Computed values

According to r2SCAN+rVV10, ilmenite-type NaMnCl3 has a largest atomic spin magnetic moment of 4.584 μ_B.

At the r2SCAN meta-GGA level, the (100) surface of BaLaFeO4 in I4mm (7.5 Å film) shows a largest atomic spin magnetic moment of 3.988 μ_B.

According to HSE06 hybrid DFT, Pd4CoCu3O8 in R-3m, no. 166 has a largest atomic spin magnetic moment of 0.949 μ_B.

According to r2SCAN meta-GGA, a Ni(Co) center in Y2RuCo in P4/mmm, no. 123 (site fraction 1/8) (remark: doubtful: two programs disagree under PBEsol) has a largest atomic spin magnetic moment of 1.440 μ_B.

According to r2SCAN meta-GGA, Mn substituting for Ti in Ti3Sn in Pm-3m (1 in 24) has a largest atomic spin magnetic moment of 3.968 μ_B.

At the HISS level, NaErCl4 in P2/c, no. 13 shows a largest atomic spin magnetic moment of 2.986 μ_B.

At the r2SCAN meta-GGA level, Al15SiP12As4 in Imm2, no. 44 (remark: doubtful) shows a largest atomic spin magnetic moment of 0.067 μ_B.

According to HSE06+D3(BJ), a sheet of VSn3SSe7 in Pm (2 layers) has a largest atomic spin magnetic moment of 1.508 μ_B.

At the DFT (PBEsol) level, As substituting for O in rutile SnO2 in P42/mnm (1 in 16) shows a largest atomic spin magnetic moment of 0.334 μ_B.

At the r2SCAN+rVV10 level, an Au(Sb)⁰ center in full-Heusler Ba2AuSb (32 atoms/cell) shows a largest atomic spin magnetic moment of 0.236 μ_B.

At the r2SCAN+rVV10 level, a Co(Mn) center (site 4 of 4) in HfTa3Mn8 in P3m1, no. 156 (x_Co = 4.17%) (remark: doubtful) shows a largest atomic spin magnetic moment of 2.749 μ_B.

According to r2SCAN meta-GGA, an I(Li)⁰ center in LiNi2IO6 in R3, no. 146 (40 atoms/cell) has a largest atomic spin magnetic moment of 1.633 μ_B.

At the optPBE-vdW level, YUO4 in I41/amd, no. 141 shows a largest atomic spin magnetic moment of 1.064 μ_B.

At the HISS level, a (001)-oriented surface of lacunar spinel V4GeSe8 (slab thickness = 10.0 Å) shows a largest atomic spin magnetic moment of 2.073 μ_B.

According to r2SCAN meta-GGA, a (010)-oriented surface of TlNi3O6 in C2/m, no. 12 (slab thickness = 12.7 Å) has a largest atomic spin magnetic moment of 0.816 μ_B.

At the DD-r2SCANH level, a Cu(Ni) center (next to 4 C) in CsNiC2N2Cl in I4/mmm, no. 139 (site fraction 1/4) shows a largest atomic spin magnetic moment of 1.745 μ_B.

According to DFT (PBEsol), a slab model of the (10-10) surface of RbVBr3 (approximately 13 Å thick, with K on the outermost Rb sites) has a largest atomic spin magnetic moment of 2.591 μ_B.

At the r2SCANh level, La2CoCrO6 in R-3, no. 148 shows a largest atomic spin magnetic moment of 2.797 μ_B.

According to r2SCAN+rVV10, substitutional vanadium on the Cr site in CoCrO4 in C2/c, no. 15 (site fraction 1/6) (remark: doubtful: the result may owe much to the strain of another method's geometry) has a largest atomic spin magnetic moment of 2.632 μ_B.

According to r2SCAN meta-GGA, a (110)-oriented surface of elpasolite K2NaCrF6 (slab thickness = 5.8 Å) has a largest atomic spin magnetic moment of 2.500 μ_B.

At the WC level, a (010)-oriented surface of Ag2MnCr2S6 in C2/m, no. 12 (slab thickness = 10.2 Å) shows a largest atomic spin magnetic moment of 3.266 μ_B.

At the Hartree-Fock level, a v(Rb)⁰ center in Rb2KOCl in Cmcm, no. 63 (30 atoms/cell) (remark: doubtful: the run may have ended in a false, metastable or unconverged electronic or spin state) shows a largest atomic spin magnetic moment of 0.898 μ_B.

According to HSE12s, MgFeCo3O8 in R-3m, no. 166 has a largest atomic spin magnetic moment of 4.166 μ_B.

At the r2SCAN+rVV10 level, MnPbTeO6 in P312, no. 149 (remark: not the ground state) shows a largest atomic spin magnetic moment of 2.797 μ_B.